Calculated properties

When Rb2S4ScY [R-3m, No. 166] is calculated with r2SCAN meta-GGA, the atomic volume is 25.9 Å³ per atom.